* TaVW<sub>3</sub> [Cmcm, No. 63]: DFT-r2SCAN interband imaginary permittivity ε″ at 0.5 eV 75, interband imaginary permittivity ε″ at 0.75 eV 40, interband imaginary permittivity ε″ at 1 eV 29, interband imaginary permittivity ε″ at 1.25 eV 29, interband imaginary permittivity ε″ at 1.5 eV 29, interband imaginary permittivity ε″ at 2 eV 24
* Y<sub>8</sub>CN<sub>3</sub>S<sub>3</sub> [R-3m, No. 166]: DFT-r2SCAN interband imaginary permittivity ε″ at 0.5 eV 38, interband imaginary permittivity ε″ at 0.75 eV 14, interband imaginary permittivity ε″ at 1 eV 7.5, interband imaginary permittivity ε″ at 1.25 eV 4.8, interband imaginary permittivity ε″ at 1.5 eV 3.8, interband imaginary permittivity ε″ at 2 eV 4.1